{"compound": "ScZrZn", "space_group": "Cmcm", "method": "DFT-r2SCAN", "Vzz at the Sc nucleus [×10²¹ V/m²]": -0.62, "ηQ(Sc)": 0.44, "magnitude of CQ(Sc) [MHz]": 3.29, "highest NQR transition frequency for Sc [MHz]": 0.692, "Vzz at the Zr nucleus [×10²¹ V/m²]": -2.91, "ηQ(Zr)": 0.00}
{"compound": "Y2RhIrGa4", "space_group": "Amm2, orthorhombic", "method": "DFT-r2SCAN", "Vzz at the Rh nucleus [×10²¹ V/m²]": -4.43, "ηQ(Rh)": 0.75}
{"compound": "Hg2(HF2)F4", "space_group": "C2/m, monoclinic", "method": "DFT-r2SCAN", "Vzz at the H nucleus [×10²¹ V/m²]": 0.82, "ηQ(H)": 0.14, "magnitude of CQ(H) [MHz]": 0.057, "highest NQR transition frequency for H [MHz]": 0.044}
{"compound": "SrCaMgSbAs", "space_group": "Cmc21, orthorhombic", "method": "r²SCAN+rVV10", "Vzz at the Sb nucleus [×10²¹ V/m²]": -8.17, "ηQ(Sb)": 0.83, "magnitude of CQ(Sb) [MHz]": 107, "highest NQR transition frequency for Sb [MHz]": 29.2, "Vzz at the As nucleus [×10²¹ V/m²]": -5.44, "ηQ(As)": 0.01}
{"compound": "BePH", "space_group": "C2/m, monoclinic", "method": "r²SCAN+rVV10", "Vzz at the H nucleus [×10²¹ V/m²]": 1.76, "ηQ(H)": 0.02, "magnitude of CQ(H) [MHz]": 0.122, "highest NQR transition frequency for H [MHz]": 0.092}
{"compound": "Cu2NiTaO6", "space_group": "P1, triclinic", "method": "r²SCAN+U", "Vzz at the Ni nucleus [×10²¹ V/m²]": 5.34, "ηQ(Ni)": 0.10, "magnitude of CQ(Ni) [MHz]": 20.9, "highest NQR transition frequency for Ni [MHz]": 10.5, "Vzz at the Ta nucleus [×10²¹ V/m²]": 14.8, "ηQ(Ta)": 0.38}
{"compound": "Ag2CdSnSe2S2", "space_group": "C2, monoclinic", "method": "r²SCAN+rVV10", "Vzz at the Ag nucleus [×10²¹ V/m²]": -5.24, "ηQ(Ag)": 0.30, "Vzz at the Cd nucleus [×10²¹ V/m²]": 3.63, "ηQ(Cd)": 0.04, "Vzz at the Sn nucleus [×10²¹ V/m²]": 0.59, "ηQ(Sn)": 0.83}
{"compound": "SrGa4", "space_group": "I4/mmm, tetragonal", "method": "DFT-r2SCAN", "Vzz at the Sr nucleus [×10²¹ V/m²]": 1.85, "ηQ(Sr)": 0.00, "magnitude of CQ(Sr) [MHz]": 13.6, "highest NQR transition frequency for Sr [MHz]": 2.27}
{"compound": "Sr2Pd4AgGa3", "space_group": "P-4m2, tetragonal", "method": "DFT-r2SCAN", "Vzz at the Sr nucleus [×10²¹ V/m²]": 1.28, "ηQ(Sr)": 0.94, "magnitude of CQ(Sr) [MHz]": 9.47, "highest NQR transition frequency for Sr [MHz]": 1.46, "Vzz at the Ag nucleus [×10²¹ V/m²]": 3.64, "ηQ(Ag)": 0.00}
{"compound": "NaAlW2O8", "space_group": "C2/c, monoclinic", "method": "DFT-r2SCAN", "Vzz at the Na nucleus [×10²¹ V/m²]": 0.49, "ηQ(Na)": 0.17, "magnitude of CQ(Na) [MHz]": 1.23, "highest NQR transition frequency for Na [MHz]": 0.617, "Vzz at the Al nucleus [×10²¹ V/m²]": 0.60, "ηQ(Al)": 0.34}
{"compound": "Y3Zn4Al2", "space_group": "C2/m, monoclinic", "method": "DFT-r2SCAN", "Vzz at the Al nucleus [×10²¹ V/m²]": 2.38, "ηQ(Al)": 0.14, "magnitude of CQ(Al) [MHz]": 8.43, "highest NQR transition frequency for Al [MHz]": 2.52}
{"compound": "CaAu4ZnGa2", "space_group": "R-3m, rhombohedral", "method": "DFT-r2SCAN", "Vzz at the Ca nucleus [×10²¹ V/m²]": 0.25, "ηQ(Ca)": 0.00, "magnitude of CQ(Ca) [MHz]": 0.249, "highest NQR transition frequency for Ca [MHz]": 0.053, "Vzz at the Zn nucleus [×10²¹ V/m²]": 2.51, "ηQ(Zn)": 0.00}
{"compound": "KAgSiAs2", "space_group": "Cmme, orthorhombic", "method": "r²SCAN+rVV10", "Vzz at the Si nucleus [×10²¹ V/m²]": 0.30, "ηQ(Si)": 0.36, "Vzz at the As nucleus [×10²¹ V/m²]": -11.5, "ηQ(As)": 0.51, "magnitude of CQ(As) [MHz]": 86.4, "highest NQR transition frequency for As [MHz]": 45.1}
{"compound": "SrAgVTe3", "space_group": "P21/m, monoclinic", "method": "r²SCAN+rVV10", "Vzz at the V nucleus [×10²¹ V/m²]": 1.51, "ηQ(V)": 0.57, "magnitude of CQ(V) [MHz]": 1.90, "highest NQR transition frequency for V [MHz]": 0.393}
{"compound": "Li10N3I", "space_group": "P-6m2, hexagonal", "method": "DFT-r2SCAN", "Vzz at the N nucleus [×10²¹ V/m²]": 0.64, "ηQ(N)": 0.78, "magnitude of CQ(N) [MHz]": 0.317, "highest NQR transition frequency for N [MHz]": 0.300, "Vzz at the I nucleus [×10²¹ V/m²]": -1.75, "ηQ(I)": 0.00}
{"compound": "C14H10MnN6O4", "space_group": "Cc", "method": "r²SCAN+rVV10", "Vzz at the Mn nucleus [×10²¹ V/m²]": 1.84, "ηQ(Mn)": 0.21, "magnitude of CQ(Mn) [MHz]": 14.7, "highest NQR transition frequency for Mn [MHz]": 4.37}
{"compound": "Mg3Ni2Ge2", "space_group": "Pbcm, orthorhombic", "method": "DFT-r2SCAN", "Vzz at the Ni nucleus [×10²¹ V/m²]": 1.72, "ηQ(Ni)": 0.76, "magnitude of CQ(Ni) [MHz]": 6.72, "highest NQR transition frequency for Ni [MHz]": 3.67}
{"compound": "BaSn3As3", "space_group": "R-3, rhombohedral", "method": "r²SCAN+rVV10", "Vzz at the As nucleus [×10²¹ V/m²]": -5.68, "ηQ(As)": 0.72, "magnitude of CQ(As) [MHz]": 42.7, "highest NQR transition frequency for As [MHz]": 23.1}
{"compound": "Ac2AsO2", "space_group": "P-1, triclinic", "method": "DFT-r2SCAN", "Vzz at the As nucleus [×10²¹ V/m²]": 33.1, "ηQ(As)": 0.05, "magnitude of CQ(As) [MHz]": 249, "highest NQR transition frequency for As [MHz]": 125}
{"compound": "C17H14BFN2O2", "space_group": "P21, monoclinic", "method": "r²SCAN+rVV10", "Vzz at the B nucleus [×10²¹ V/m²]": -1.75, "ηQ(B)": 0.26, "magnitude of CQ(B) [MHz]": 1.72, "highest NQR transition frequency for B [MHz]": 0.868, "Vzz at the F nucleus [×10²¹ V/m²]": 13.9, "ηQ(F)": 0.08}
{"compound": "Rb3Ga(IO3)6", "space_group": "P-1, triclinic", "method": "DFT-r2SCAN", "Vzz at the Ga nucleus [×10²¹ V/m²]": 2.15, "ηQ(Ga)": 0.45, "magnitude of CQ(Ga) [MHz]": 8.91, "highest NQR transition frequency for Ga [MHz]": 4.61}
{"compound": "CoCuP", "space_group": "P4/nmm, tetragonal", "method": "DFT-r2SCAN", "Vzz at the Co nucleus [×10²¹ V/m²]": -0.81, "ηQ(Co)": 0.00, "magnitude of CQ(Co) [MHz]": 8.27, "highest NQR transition frequency for Co [MHz]": 1.77, "Vzz at the Cu nucleus [×10²¹ V/m²]": -3.04, "ηQ(Cu)": 0.00}
{"compound": "Rb2LaAtO6", "space_group": "R-3m, rhombohedral", "method": "DFT-r2SCAN", "Vzz at the La nucleus [×10²¹ V/m²]": -1.25, "ηQ(La)": 0.00, "magnitude of CQ(La) [MHz]": 6.24, "highest NQR transition frequency for La [MHz]": 1.34}
{"compound": "K3MgIn3Br8", "space_group": "R-3m, rhombohedral", "method": "r²SCAN+rVV10", "Vzz at the K nucleus [×10²¹ V/m²]": 1.19, "ηQ(K)": 0.54, "magnitude of CQ(K) [MHz]": 1.73, "highest NQR transition frequency for K [MHz]": 0.908, "Vzz at the Mg nucleus [×10²¹ V/m²]": -0.029, "ηQ(Mg)": 0.00}